Simulation summary

Compound & Symmetry & System & Theory & Remark & Substitution energy [eV] \\
\hline
Hf3Sn2S2Se8 & P-3m1 & Ga substituting for Sn, 1 in 6 & r2SCAN & doubtful: it includes the strain energy of another functional's geometry & 0.71 \\
Pb$_{4}$Sn$_{3}$Se$_{2}$Te$_{5}$ & Cm & $\mathrm{Sb_{Pb}}$ (site 4 of 4), 1-in-12 replacement & LDA & - & 1.12 \\
HfZr$_{4}$MoN$_{6}$ & P3m1 & $\mathrm{W_{Zr}}$ (site 1 of 4), 1-in-16 replacement & PET-OMat-S (machine-learned potential) & - & 2.97 \\
orthorhombic CuGeO$_{3}$ & - & vanadium replacing Ge, 1-in-8 replacement & r2SCAN+D3(BJ) & not the ground state & -2.10 \\
NbAu & Cmme & $\mathrm{W_{Nb}}$, 1-in-16 replacement & HSE06 & - & 0.78 \\
KBiSeTe & R3m & Cl substituting for Se, 1 in 7 & r2SCAN & doubtful & -0.45 \\
InTe-I & - & $\mathrm{Hf_{In}}$ (10-fold site), 1-in-16 replacement & PET-OMAD-S (machine-learned potential) & doubtful: the cell's symmetry or starting geometry may have kept it from a lower structure & 0.31 \\
Zr$_{2}$V$_{3}$Ir & R$\bar{3}$m & $\mathrm{Mn_{V}}$, 1-in-12 replacement & PET-OMat-S (machine-learned potential) & - & -0.22 \\
TiMo$_{3}$S$_{7}$Se & Pm & $\mathrm{As_{S}}$ (site 6 of 7), 1-in-28 replacement & rVV10 & - & 2.14 \\
MgSc$_{2}$Al$_{9}$ & P4/mmm & $\mathrm{W_{Sc}}$, 1-in-8 replacement & r2SCAN+SOC & - & 2.23 \\
Sr$_{2}$Au$_{3}$Ga$_{4}$Sb & C222 & $\mathrm{In_{Ga}}$ (site 1 of 3), 1-in-12 replacement & PBEsol & - & 0.18 \\
Au$_{9}$CuIn$_{2}$ & P4/mmm & $\mathrm{Ag_{Au}}$ (site 4 of 4), 1-in-18 replacement & HSE06 & - & -0.02 \\
Y3Pd2Cu & P-3m1 & Li substituting for Pd (site 3 of 3), 1 in 12 & MACE-MPA-0 (machine-learned potential) & - & 1.79 \\
La$_{3}$RhAl$_{3}$Sn$_{2}$ & P31m & $\mathrm{Ge_{Sn}}$, 1-in-6 replacement & SOGGA & doubtful: it includes the strain energy of another functional's geometry & -0.19 \\
LaNb$_{2}$Fe$_{9}$ & C2/m & $\mathrm{Hf_{Nb}}$, 1-in-6 replacement & BEEF-vdW & doubtful: it includes the strain energy of another functional's geometry & -0.77 \\
antiperovskite Ca$_{3}$SnO & - & $\mathrm{S_{Sn}}$, 1-in-7 replacement & PET-MAD-S 1.6 (machine-learned potential) & - & -0.49 \\
wurtzite ZnS & P6$_{3}$mc & vanadium replacing Zn, 1-in-24 replacement & SOGGA & doubtful: it includes the strain energy of another functional's geometry & 1.66 \\
BaMgAg & Pnma & $\mathrm{Pb_{Mg}}$, 1-in-8 replacement & MACE-MPA-0 (machine-learned potential) & - & -0.51 \\
Sr$_{2}$ZnO$_{3}$ & Immm & $\mathrm{P_{O}}$ (next to 1 Zn), 1-in-15 replacement & HSE06 & - & 5.31 \\
1T-TaS$_{2}$ & P$\bar{3}$m1 & $\mathrm{Pt_{Ta}}$, 1-in-9 replacement & vdW-DF3-opt2 & doubtful: it includes the strain energy of another functional's geometry & 2.94 \\
InSnTe & - & $\mathrm{Sb_{Sn}}$ in a sheet, 1-in-8 replacement & MACE-MPA-0 (machine-learned potential) & - & 0.12 \\
HfPtAl & P$\bar{6}$2c & $\mathrm{Pd_{Pt}}$ (9-fold site), 1-in-12 replacement & OFR2 & doubtful: it includes the strain energy of another functional's geometry & 0.83 \\
3R β-CuCNS & R3m & $\mathrm{Pt_{Cu}}$, 1-in-8 replacement & MS-PBEl & doubtful: it includes the strain energy of another functional's geometry & 2.05 \\
Fr$_{2}$AgBiCl$_{6}$ & Fm$\bar{3}$m & $\mathrm{Zn_{Bi}}$, 1-in-4 replacement & PET-MAD-S 1.6+D3(BJ) (machine-learned potential) & - & -1.40 \\
MoO$_{3}$-II & P2$_{1}$/m & $\mathrm{Co_{Mo}}$, 1-in-8 replacement & rVV10 & - & 7.33 \\
A15 Cr$_{3}$Rh & - & $\mathrm{Ni_{Rh}}$, 1-in-8 replacement & r2SCAN-L & doubtful: it includes the strain energy of another functional's geometry & -0.15 \\
ordered Sn$_{0.2}$Ge$_{0.2}$Si$_{0.6}$ & R$\bar{3}$m & $\mathrm{Sb_{Sn}}$, 1-in-6 replacement & PBEsol & doubtful: it relaxed to a cell whose proportions differ from the given one's by over 8% & 0.48 \\
ZrSnS$_{4}$ & P1 & $\mathrm{Bi_{Sn}}$ (site 1 of 2), 1-in-4 replacement & r2SCAN+D3(BJ) & - & 1.10 \\
Ca3Pt4Zn7 & P-1 & Ta substituting for Ca (18-fold site), 1 in 6 & HSE06 & - & 2.21 \\
ordered CdS$_{0.25}$Se$_{0.25}$Te$_{0.5}$ & Amm2 & $\mathrm{I_{Se}}$, 1-in-4 replacement & SevenNet-0 (machine-learned potential) & - & -0.02 \\
stannite-type Cu$_{2}$CdSnTe$_{4}$ & - & $\mathrm{Hg_{Cd}}$, 1-in-4 replacement & r2SCAN & - & 0.66 \\
Sn$_{4}$BiTe$_{5}$ & I4/m & $\mathrm{I_{Te}}$ (next to 1 Bi and 5 Sn), 1-in-15 replacement & BEEF-vdW & doubtful: it includes the strain energy of another functional's geometry & 0.14 \\